Simulation summary

compound & case & theory & remark & E_HOMO − E_vac of the slab before reaction [eV] & lowest unoccupied level of the slab relative to the vacuum level before reaction [eV] & highest occupied eigenvalue of the reacted slab, referenced to the vacuum level, with no gas-phase products present [eV] & E_LUMO of the reacted slab (E_vac = 0, any gas product removed) [eV] \\
\hline
amorphous SiO2 with 4.1 OH per nm² & etch step (*O)Si(OH)3 + H2O(g) + H2O(g) → *OH + H2O(g) + Si(OH)4(g) (H2O breaking the last Si-O back bond, with a second H2O as the proton's relay; once the site has reacted with 2 H2O), at the Si that starts bonded to O at 1.62, O at 1.63, O at 1.63 and O at 1.63 Å, whose 1.63 Å bond breaks, 1.45 nm² cell & r2SCAN+rVV10 & one patch of a glass that a learned potential made; one site of one small amorphous model; the surface is metastable, as it has a lower form & -7.85 & -1.60 & -7.95 & -1.70 \\